compound	space group	functional	modulus of rigidity (Hill average) [GPa]	Hill-averaged Young's modulus [GPa]	elastic constant C11 [GPa]	elastic constant C12 [GPa]	elastic constant C13 [GPa]	elastic constant C33 [GPa]
ScPd5P	P4/mmm	SevenNet-l3i5 (machine-learned potential)	50.08	134.9	201.7	124.5	111.9	226.1